transition-state theory on r2SCAN+rVV10 predicts that the reaction C6H4N3* + H* → benzotriazole at a full inhibitor layer of benzotriazole (bound by benzotriazole + NH2* → C6H4N3* + NH3; 3.4 per nm²) on amorphous Si3N4 with 4.3 NH2 and 4.3 NH per nm² (1.16 nm² cell) (remark: this method missed its lab check on layers' densities and losses; its edge-sharing tetrahedra may be unusually reactive; one patch of a glass that a learned potential made; the slab has a lower form) has an Arrhenius activation energy for product desorption into the gas phase at 250 °C of 0.38 eV, a log10 of the prefactor of desorption of the gaseous product in s⁻¹ at 250 °C of 16.1 and a log10 of the desorption rate constant of the gaseous product in s⁻¹ at 250 °C of 12.4.

transition-state theory on rev-vdW-DF2//r2SCAN+rVV10 predicts that the reaction OH* + imidazole → N2C3H3* + H2O on a-Al2O3 (7.2 OH/nm²) (lateral cell area 1.11 nm², under 10 Pa of gas) (remark: not checked against measurements; one patch of a glass that a learned potential made; other bonds change too; the slab has a lower form) has an Arrhenius activation energy for product desorption into the gas phase at 250 °C of 0.80 eV and a log10 of the desorption rate constant of the gaseous product in s⁻¹ at 250 °C of 8.7.

transition-state theory on r2SCAN+rVV10 predicts that the reaction O-H* + SiMe3(NEt2) → O-SiMe3* + HNEt2 (SiMe3(NEt2) = (diethylamino)trimethylsilane) on a-HfO2 (6.7 OH/nm²) (lateral cell area 1.19 nm², under 10 Pa of gas) (remark: not checked against measurements; one patch of a glass that a learned potential made) has an Arrhenius activation energy for product desorption into the gas phase at 250 °C of 0.48 eV, a log10 of the prefactor of desorption of the gaseous product in s⁻¹ at 250 °C of 16.9 and a log10 of the desorption rate constant of the gaseous product in s⁻¹ at 250 °C of 12.3.

transition-state theory on HSE06-D3(BJ)//r2SCAN+rVV10 gives the reaction [C4H9O3P]H* + MoO2Cl2 → [C4H9O3P]MoO2Cl* + HCl at a full inhibitor layer of butylphosphonic acid (bound by BuPO3H2 + OH* → PC4H10O3* + H2O; 3.4 per nm²), less one molecule per cell, on a-SiO2 (4.1 OH/nm²) (lateral cell area 1.45 nm², under 10 Pa of gas) (remark: not checked against measurements; a chelated product may be lower; one patch of a glass that a learned potential made; the slab has a lower form; with estimated vibrations) an Arrhenius activation energy for product desorption into the gas phase at 400 °C of 0.33 eV and a log10 of the desorption rate constant of the gaseous product in s⁻¹ at 400 °C of 12.6.

transition-state theory on r2SCAN+rVV10 gives the reaction Mo(CO)6 → Mo(CO)5* + CO on AlN(0001) with 3/4 ML NH2 and 1/4 ML NH3 on the top-layer Al atoms (lateral cell area 1.00 nm², under 10 Pa of gas) (remark: not checked against measurements; the polar slab has an unscreened field) an Arrhenius activation energy for product desorption into the gas phase at 250 °C of 0.10 eV, a log10 of the prefactor of desorption of the gaseous product in s⁻¹ at 250 °C of 13.7 and a log10 of the desorption rate constant of the gaseous product in s⁻¹ at 250 °C of 12.7.